First-principles data

formula & symmetry & case & functional & remark & result \\
\hline
Hf₃Nb₂B₆ & Cmmm & (081) surface & r²SCAN & - & surface energy 3.01 J/m² \\
Y₆C₃Te₂ & C2/m & wavelength: 1550, thickness: 10 & r²SCAN & - & minimum principal-axis plasma energy ħω_p,min 1.25 eV; ω_p,mid/ω_p,max (principal values) 0.90; reflectivity R(λ = 1550 nm) 46 %; localized surface plasmon resonance quality factor −ε_1/ε_2 at 1550 nm 0.06; CIELAB lightness 64; redness (a*) 1 \\
YbAgS₂ & I4₁/amd & - & r²SCAN & the magnetic order is undecided & net spin moment 0.17 Bohr magnetons per atom \\
InBi & F4̄3m & (110) surface & r²SCAN+rVV10 & - & work function 4.26 eV \\